[DD-r2SCAN] zinc-blende Si₀.₅Ge₀.₅, point defect Fᵢ, ordered alloy, ground-state structure in each charge state (remark: the same atoms are lower as another defect; not checked against measurements): relaxation volume in charge state +1 with the Fermi level at the valence band maximum = 16.0 Å^3, relaxation volume in charge state +1 with the Fermi level at the conduction band minimum = 13.4 Å^3, ∂E^f/∂ε_biax, (001) plane, tensile ε > 0, q = +1, EF = VBM = -112 meV/%, minimum ∂E_form/∂ε over orientations, uniaxial tension along [110] with lateral relaxation, charge state +1, Fermi level at Ev = -99 meV/%, upper limit over orientations of the formation energy vs. tensile strain slope, uniaxial stress along [110], charge +1, Fermi energy at the valence band edge = -9 meV/%
[HSE06] α-gallium(III) nitride, point defect Hg(Ga), lowest formation energy configuration for each q (remark: not checked against measurements): relaxation volume in charge state -1 with the Fermi level at the valence band maximum = 9.9 Å^3, relaxation volume in charge state -1 with the Fermi level at the conduction band minimum = 3.8 Å^3, ∂E^f/∂ε_biax, (001) plane, tensile ε > 0, q = -1, EF = VBM = -155 meV/%, formation energy change per unit tensile strain under [100] uniaxial stress, q = -1, EF at the valence band maximum = -53 meV/%
[HSE06] 4H-silicon carbide (P6₃mc, no. 186), point defect Nᵢ, lowest formation energy configuration for each q (remark: not checked against measurements): relaxation volume in charge state +1 with the Fermi level at the valence band maximum = 10.3 Å^3, relaxation volume in charge state +1 with the Fermi level at the conduction band minimum = 10.7 Å^3, ∂E^f/∂ε_biax, (001) plane, tensile ε > 0, q = +1, EF = VBM = -321 meV/%, minimum ∂E_form/∂ε over orientations, uniaxial tension along [100] with lateral relaxation, charge state +1, Fermi level at Ev = -171 meV/%, upper limit over orientations of the formation energy vs. tensile strain slope, uniaxial stress along [100], charge +1, Fermi energy at the valence band edge = -38 meV/%
[r²SCAN] tetragonal zirconium trialuminide (I4/mmm, no. 139), point defect Cᵢ, Al3Zr-type structure: ΔV_rel, 200-site supercell = 8.0 Å^3, minimum interatomic distance between the defect atom and Al = 2.02 Å, QTAIM charge of the C defect atom = -3.29 e